Simulation summary

Q: What does rigid-ion Morse (force field) give for antifluorite lithium oxide (+0.8% biaxial strain in the (110) plane)?
A: The energy difference ΔE with respect to the unstrained lattice is 0.718 meV/atom and the mean biaxial stress (tension positive) is 1.728 GPa.

Q: What does DFT (r2SCAN) give for Al5C3N (space group P63mc) (-3% biaxial strain in the (10-10) plane)?
A: The energy difference ΔE with respect to the unstrained lattice is 26.01 meV/atom and the mean biaxial stress (tension positive) is -12.79 GPa.

Q: What does SCAN+rVV10 give for AlB₂N₃ (space group Cm) (-3% uniaxial strain along [100])?
A: The energy difference ΔE with respect to the unstrained lattice is 6.919 meV/atom and the uniaxial tensile stress (negative in compression) is -8.320 GPa.

Task: estimate the PET-OMat-S (machine-learned potential) result for Mg2OS (space group Pmmn) (-0.8% biaxial strain in the (001) plane).
Answer: energy difference ΔE with respect to the unstrained lattice 1.120 meV/atom and mean biaxial stress (tension positive) -1.607 GPa

Task: estimate the DFT (LDA) result for elpasolite-type Cs₂NaAlF₆ (+1% biaxial strain in the (001) plane).
Answer: energy difference ΔE with respect to the unstrained lattice 0.628 meV/atom and mean biaxial stress (tension positive) 0.640 GPa

Q: What does DFT-PBEsol give for La3Tl3S3TeSe2 (space group Cm) (+1.8% shear strain between [100] and [010])?
A: The energy difference ΔE with respect to the unstrained lattice is 0.706 meV/atom and the shear stress τ is 0.414 GPa.

Q: What does r2SCAN-L give for AlBNP (space group Pmm2) (-2% biaxial strain in the (010) plane) (remark: doubtful)?
A: The energy difference ΔE with respect to the unstrained lattice is 6.929 meV/atom.

Task: estimate the DFT-PBEsol result for rutile tin dioxide (space group P4₂/mnm) (+0.75% biaxial strain in the (100) plane).
Answer: energy difference ΔE with respect to the unstrained lattice 1.017 meV/atom and mean biaxial stress (tension positive) 1.913 GPa

Task: estimate the PBEsol+D3 result for LiAuH2 (space group R-3m) (-3% uniaxial strain along [11-20], other dimensions held).
Answer: energy difference ΔE with respect to the unstrained lattice 2.406 meV/atom and uniaxial tensile stress (negative in compression) -2.861 GPa

Q: What does PET-MAD-S 1.6 (machine-learned potential) give for InBN₂ (space group P4̄m2) (+1.5% biaxial strain in the (110) plane)?
A: The energy difference ΔE with respect to the unstrained lattice is 4.870 meV/atom and the mean biaxial stress (tension positive) is 5.175 GPa.

Task: estimate the PET-OMat-S (machine-learned potential) result for V₂Sn (space group I4/mmm) (-2% biaxial strain in the (100) plane).
Answer: energy difference ΔE with respect to the unstrained lattice 9.106 meV/atom and mean biaxial stress (tension positive) -4.636 GPa

Task: estimate the DFT (r2SCAN) result for low cristobalite (silica) (+2% biaxial strain in the (110) plane).
Answer: energy difference ΔE with respect to the unstrained lattice 1.535 meV/atom and mean biaxial stress (tension positive) 0.830 GPa

Task: estimate the r2SCAN+D3(BJ) result for ZrPtS3Te (space group P3m1) (-1% biaxial strain in the (0001) plane).
Answer: energy difference ΔE with respect to the unstrained lattice 2.353 meV/atom and mean biaxial stress (tension positive) -1.644 GPa

Q: What does hybrid DFT (HSE06) give for NiAs-type SnCu (-2.4% biaxial strain in the (10-10) plane) (remark: doubtful)?
A: The energy difference ΔE with respect to the unstrained lattice is 9.496 meV/atom.

Q: What does DFT (r2SCAN) give for ordered Hf₀.₅Zr₀.₅O₂ (space group P4̄m2) (+4.5% shear strain between [001] and [110])?
A: The energy difference ΔE with respect to the unstrained lattice is 1.608 meV/atom and the shear stress τ is 1.096 GPa.

Q: What does PBEsol+D3(BJ) give for monoclinic Cu2SiS3 (space group Cc) (+5.4% shear strain between [010] and [100])?
A: The energy difference ΔE with respect to the unstrained lattice is 5.927 meV/atom and the shear stress τ is 2.030 GPa.

Q: What does PET-OMAD-S (machine-learned potential) give for MgZn2SeTe2 (space group P3m1) (+3.6% uniaxial strain along [0001])?
A: The energy difference ΔE with respect to the unstrained lattice is 7.953 meV/atom and the uniaxial tensile stress (negative in compression) is 2.584 GPa.

Q: What does optB86b-vdW give for thortveitite-type indium disilicate (-2% uniaxial strain along [001])?
A: The energy difference ΔE with respect to the unstrained lattice is 2.207 meV/atom and the uniaxial tensile stress (negative in compression) is -2.713 GPa.

Q: What does DFT (r2SCAN) give for anhydrite (calcium sulfate) (space group Cmcm) (-0.8% uniaxial strain along [100])?
A: The energy difference ΔE with respect to the unstrained lattice is 0.336 meV/atom and the uniaxial tensile stress (negative in compression) is -1.071 GPa.

Task: estimate the DFT (r2SCAN) result for zinc-blende BeS (space group F-43m) (+1% uniaxial strain along [001]).
Answer: energy difference ΔE with respect to the unstrained lattice 0.549 meV/atom and uniaxial tensile stress (negative in compression) 1.291 GPa

Q: What does SevenNet-l3i5 (machine-learned potential) give for InGaAl₄N₃P₃ (space group Cm) (+3% uniaxial strain along [100], other dimensions held)?
A: The energy difference ΔE with respect to the unstrained lattice is 6.102 meV/atom and the uniaxial tensile stress (negative in compression) is 4.045 GPa.

Task: estimate the DFT-PBEsol result for HfZr2SiC4 (space group P3m1) (+0.75% biaxial strain in the (11-20) plane).
Answer: energy difference ΔE with respect to the unstrained lattice 1.357 meV/atom and mean biaxial stress (tension positive) 2.008 GPa

Q: What does DFT-PBEsol give for AlGa₃P₂Sb₂ (space group C2) (-3% biaxial strain in the (100) plane, other dimensions held)?
A: The energy difference ΔE with respect to the unstrained lattice is 22.01 meV/atom and the mean biaxial stress (tension positive) is -5.230 GPa.

Task: estimate the DFT-PBEsol result for Y₆WO₁₂ (space group R3̄) (+3% biaxial strain in the (11-20) plane, other dimensions held).
Answer: energy difference ΔE with respect to the unstrained lattice 24.02 meV/atom and mean biaxial stress (tension positive) 8.924 GPa

Task: estimate the DFT (LDA) result for α-platinum dioxide (space group P6₃mc) (-1% biaxial strain in the (0001) plane).
Answer: energy difference ΔE with respect to the unstrained lattice 3.282 meV/atom and mean biaxial stress (tension positive) -4.856 GPa

Task: estimate the PET-MAD-S 1.6 (machine-learned potential) result for Ga₂At₃ (space group I4₁/amd) (-0.75% biaxial strain in the (110) plane).
Answer: energy difference ΔE with respect to the unstrained lattice 0.373 meV/atom and mean biaxial stress (tension positive) -0.208 GPa

Task: estimate the r2SCAN+D3(BJ) result for AgCuCdSiSe4 (space group I-4) (+2.4% uniaxial strain along [110]).
Answer: energy difference ΔE with respect to the unstrained lattice 2.362 meV/atom and uniaxial tensile stress (negative in compression) 1.354 GPa

Q: What does MS2 give for BeZnS₂ (space group R3m) (-0.8% biaxial strain in the (0001) plane)?
A: The energy difference ΔE with respect to the unstrained lattice is 1.723 meV/atom and the mean biaxial stress (tension positive) is -1.674 GPa.

Task: estimate the DFT (r2SCAN) result for Cs2PoBrCl5 (space group I4mm) (+1% biaxial strain in the (100) plane).
Answer: energy difference ΔE with respect to the unstrained lattice 0.450 meV/atom and mean biaxial stress (tension positive) 0.216 GPa

Task: estimate the r2SCAN+D3(BJ)-ATM result for ZrS₂Br₂ (space group C2/m) (+1% biaxial strain in the (001) plane).
Answer: energy difference ΔE with respect to the unstrained lattice 1.390 meV/atom and mean biaxial stress (tension positive) 0.827 GPa

Q: What does GFN1-xTB (tight binding) give for ordered Si₀.₅Ge₀.₁₂₅Sn₀.₃₇₅ (space group Pmm2) (+0.8% biaxial strain in the (010) plane)?
A: The energy difference ΔE with respect to the unstrained lattice is 1.374 meV/atom and the mean biaxial stress (tension positive) is 1.015 GPa.

Task: estimate the MS-B86bl result for orthorhombic-II hafnium oxide (-1.2% biaxial strain in the (001) plane).
Answer: energy difference ΔE with respect to the unstrained lattice 3.917 meV/atom and mean biaxial stress (tension positive) -5.538 GPa